First-principles data

| Formula | Space group | Functional | Result |
|---|---|---|---|
| Mg3Pt4Al7 | C2/m | r2SCAN | plasma frequency ω_p 4.71 eV; RMS Fermi velocity 6.67 ×10⁵ m/s; resistivity–mean free path product (ρλ) 16.0 ×10⁻¹⁶ Ω m²; minimum unscreened plasma frequency 3.70 eV; largest intraband plasma frequency 5.90 eV; resistivity–mean free path product along the best axis 11.0 ×10⁻¹⁶ Ω m² |
| tetragonal Co2Nb2Pt | P4/mbm | r2SCAN | imaginary dielectric function ε_2 (interband only) at 0.5 eV 53; imaginary dielectric function ε_2 (interband only) at 0.75 eV 50; imaginary dielectric function ε_2 (interband only) at 1 eV 40; imaginary dielectric function ε_2 (interband only) at 1.25 eV 35; imaginary dielectric function ε_2 (interband only) at 1.5 eV 28; imaginary dielectric function ε_2 (interband only) at 2 eV 28 |
| SrCaSn6 | R-3m | r2SCAN | real part of the dielectric constant at a wavelength of 633 nm -18; imaginary part of the dielectric function at 633 nm 30 |
| triclinic Cl8Cu2NaTe | P-1 | r2SCAN+U+rVV10 | NN Cu–Cl separation 2.23 Å; NN Te–Cl separation 2.51 Å; NN Na–Cl separation 2.72 Å |
| monoclinic Hg3IrK2O6 | C2/m | HSE06 | highest Ir on-site moment magnitude within atom-centered spheres 0.51 μB; highest O on-site moment magnitude within atom-centered spheres 0.17 μB |
| Mn2Co3Ga | P-3m1 | r2SCAN | heat of formation -0.19 eV atom⁻¹ |
| tetragonal CLaSnY2 | P4/mmm | r2SCAN | plasma frequency ω_p 3.08 eV; RMS Fermi velocity 4.43 ×10⁵ m/s; resistivity–mean free path product (ρλ) 23.2 ×10⁻¹⁶ Ω m²; minimum unscreened plasma frequency 2.91 eV; largest intraband plasma frequency 3.16 eV; resistivity–mean free path product along the best axis 21.9 ×10⁻¹⁶ Ω m² |
| tetragonal Si3VW4 | I4/mcm | r2SCAN | DOS at E_F with SOC 0.44 per eV per atom; cohesive energy E_c including the spin-orbit interaction 6.40 eV atom⁻¹ |
| rhombohedral Au2Sb3 | R-3m | r2SCAN+rVV10 | K_0 76 GPa |
| hexagonal silver trifluoride | P6_122 | r2SCAN | heat of formation -1.16 eV atom⁻¹ |
| tetragonal Al2AuSc | P4/mmm | r2SCAN | average Sc Bader charge 1.44 e; average Au Bader charge -2.09 e; average Al Bader charge 0.32 e |
| triclinic CoO3V | P-1 | r2SCAN+U | elastic stiffness constant C44 66.9 GPa; elastic stiffness constant C55 61.2 GPa; elastic stiffness constant C66 98.0 GPa; elastic stiffness constant C14 -5.6 GPa; elastic stiffness constant C15 15.0 GPa; elastic stiffness constant C16 0.6 GPa |